First-principles data

1. W at the Σ3 (112)[1-10] symmetric tilt grain boundary in fcc Ir, substituting for Ir, 5.52 solute atoms per nm²: PBEsol + spin-orbit coupling + Landauer transport (remark: the same calculation in r2SCAN missed its lab check on pure metals' clean boundaries; the solute hardly binds there; the solute's site lies off the boundary plane; may not be converged) increase in resistance-area product over the clean boundary 0.238 fΩ m², resistance-area product 0.840 fΩ m², 1 − T̄ (T̄ = mean electron transmission probability) 61.5 %, area-normalised Landauer conductance, G/A 0.7325 ×10¹⁵ S/m²
2. Ti substituting for Al at the Σ5 (210)[001] symmetric tilt grain boundary in CsCl-type NiAl, 5.45 solute atoms per nm²: r²SCAN + Landauer transport (remark: this method missed its lab check on pure metals' clean boundaries; may not be converged) increase in resistance-area product over the clean boundary 0.474 fΩ m², resistance-area product 1.29 fΩ m², 1 − T̄ (T̄ = mean electron transmission probability) 56.8 %, area-normalised Landauer conductance, G/A 0.4397 ×10¹⁵ S/m²
3. fcc Rh Σ3(111)[11̄0] symmetric tilt GB (coherent twin) with Ni solute, taking the place of rhodium atoms, 3.2 solute atoms per square nanometre: LDA + Landauer transport (remark: the same calculation in r2SCAN missed its lab check on pure metals' clean boundaries; what a magnetic solute adds depends strongly on the functional; the functionals differ on the solute's moment; may not be converged; its magnetic state is unsure) increase in resistance-area product over the clean boundary 0.0695 fΩ m², resistance-area product 0.147 fΩ m², 1 − T̄ (T̄ = mean electron transmission probability) 24.4 %, area-normalised Landauer conductance, G/A 1.665 ×10¹⁵ S/m²
4. Ta at the Σ9 (114)[1-10] symmetric tilt grain boundary in bcc W, substituting for W, 1.17 solute atoms per nm²: LAK + Landauer transport (remark: the same calculation in r2SCAN missed its lab check on pure metals' clean boundaries; may not be converged) increase in resistance-area product over the clean boundary 0.010 fΩ m², resistance-area product 1.55 fΩ m², 1 − T̄ (T̄ = mean electron transmission probability) 54.3 %, area-normalised Landauer conductance, G/A 0.3497 ×10¹⁵ S/m²
5. Mg at the Σ7 (111) twist grain boundary in fcc Cu, substituting for Cu, 0.86 solute atoms per nm²: LAK + Landauer transport (remark: the same calculation in r2SCAN missed its lab check on pure metals' clean boundaries; the solute changed the boundary's structure; may not be converged) increase in resistance-area product over the clean boundary -0.003 fΩ m², resistance-area product 0.102 fΩ m², 1 − T̄ (T̄ = mean electron transmission probability) 10.2 %, area-normalised Landauer conductance, G/A 1.002 ×10¹⁵ S/m²
6. W substituting for Co at the Σ3 (112)[11̄0] symmetric tilt grain boundary of fluorite CoSi₂, segregant areal density 2.89 nm^-2: r²SCAN + Landauer transport (remark: this method missed its lab check on pure metals' clean boundaries; the solute changed the boundary's structure; may not be converged) increase in resistance-area product over the clean boundary 1.11 fΩ m², resistance-area product 2.82 fΩ m², 1 − T̄ (T̄ = mean electron transmission probability) 69.6 %, area-normalised Landauer conductance, G/A 0.2467 ×10¹⁵ S/m²
7. F at the (11-23)[1-100] symmetric tilt grain boundary in hcp Ru, substituting for Ru, 1.21 solute atoms per nm²: LAK + Landauer transport (remark: the same calculation in r2SCAN missed its lab check on pure metals' clean boundaries; may not be converged) increase in resistance-area product over the clean boundary 0.052 fΩ m², resistance-area product 0.709 fΩ m², 1 − T̄ (T̄ = mean electron transmission probability) 55.4 %, area-normalised Landauer conductance, G/A 0.7806 ×10¹⁵ S/m²
8. Ni replacing Al at the (211) twin in θ-phase CuAl₂, segregant areal density 2.71 nm^-2: PBEsol + Landauer transport (remark: the same calculation in r2SCAN missed its lab check on pure metals' clean boundaries; may include another fault beside the boundary; may not be converged) increase in resistance-area product over the clean boundary 0.144 fΩ m², resistance-area product 1.01 fΩ m², 1 − T̄ (T̄ = mean electron transmission probability) 50.0 %, area-normalised Landauer conductance, G/A 0.4940 ×10¹⁵ S/m²
9. P on the Ti sublattice at the (101) twin in C54 TiSi₂, solute loading 2.49 atoms nm⁻², a the shortest axis, c the longest: r²SCAN + Landauer transport (remark: this method missed its lab check on pure metals' clean boundaries; the solute changed the boundary's structure; may not be converged) increase in resistance-area product over the clean boundary 0.172 fΩ m², resistance-area product 1.15 fΩ m², 1 − T̄ (T̄ = mean electron transmission probability) 42.6 %, area-normalised Landauer conductance, G/A 0.3693 ×10¹⁵ S/m²